First-principles data

At the SCAN level, wurtsalt ZrZnN2 shows an E_form of -1.12 eV/atom. At the HSE06 level, Mg4TeS3 (space group Pm-3m) shows a computed band gap of 2.67 eV. At the r2SCAN+rVV10 level, orthorhombic Ra11Sb10 (space group Immm) shows an atomic volume of 42.5 Å^3/atom. According to r2SCAN, trigonal Ta2ScO6 (space group P321) has a crystallographic density Dx of 8.05 g/cc, an E_compound − E_competing phases of 101 meV per atom, a cohesive energy of 7.29 eV/atom and a D(EF) of 0.33 per eV per atom. At the HSE06 level, tetragonal VFeSbO6 (space group P4_2nm) shows a computed direct gap Eg^dir of 3.11 eV, a crystallographic density Dx of 5.69 g/cc and an E_compound − E_competing phases of 13 meV per atom. According to r2SCAN+rVV10, Ta2PdS5 (space group Cmcm) has a crystallographic density Dx of 6.32 g/cc, an E_compound − E_competing phases of 60 meV per atom, a cohesive energy of 5.54 eV/atom and a D(EF) of 0.05 per eV per atom. At the r2SCAN level, the (110) surface of cubic Ga8SbAs7 (space group F-43m) shows an E_surf of 0.67 J/m^2. At the r2SCAN+rVV10 level, the (11-2) surface of Na4HgSe3 (space group Cc) shows an E_surf of 0.31 J/m^2. At the G0W0 with spin-orbit coupling level, tetragonal ZnCdTe2 (space group I-42d) shows a computed band gap of 1.79 eV. At the r2SCAN level, the silicon self-interstitial in fluorite-type cobalt disilicide shows a Si-induced change in net cell magnetic moment (one atom added) of 0.00 Bohr magnetons. At the r2SCAN level, a neutral vacant bismuth site in monoclinic Bi2Ba2O5 (space group P2_1/c) (Bi-rich chemical potentials) shows a formation energy of 4.63 eV. At the r2SCAN+rVV10 level, rhombohedral YKS2 (space group R-3m) shows a net magnetization of 0.00 μ_B/atom.